Computed values

| Compound | Symmetry | Theory | Magnetization M [μB/atom] |
|---|---|---|---|
| MgAs2O6 | P42/mnm | r2SCAN+rVV10 | 0.0 |